Calculated properties

| crystal | system | functional | remark | core-level Zn 2p binding-energy shift (relative to its element's mean in the defect-free film) [eV] |
|---|---|---|---|---|
| amorphous Ga-Zn-O with Ga:Zn = 1:5 | Zn atom (with a share of the trapped electrons; neighbours O at 1.92 and 1.95 Å; nearest metal Zn at 2.48 Å; 1.55 Å from the defect) at an O vacancy (charge 0; the missing O was bonded to 4 Zn; nearest metals Zn at 1.5 Å, Zn at 1.5 Å, Zn at 1.9 Å, Zn at 2.4 Å and Zn at 3.4 Å) | LAK ΔSCF on r2SCAN geometries | not checked against measurements; a learned potential made the glass | 0.56 |